Simulation summary

Task: estimate the r²SCAN+rVV10 result for the reaction O-H* + SiH2(NEt2)2 → O-SiH2(NEt2)* + HNEt2 (SiH2(NEt2)2 = bis(diethylamino)silane) on SiOCH, modeled as methylated amorphous SiO2 with 2.8 Si-CH3 and 1.4 OH per nm² (1.45 nm² cell) (remark: one patch of a glass that a learned potential made; the slab may have a lower form).
Answer: Bader charge of the reacting O atom at the transition state -1.59 e, Bader charge of the reacting H atom at the transition state 0.53 e, Bader charge of the reacting Si atom at the transition state 2.99 e and Bader charge of the reacting N atom at the transition state -1.39 e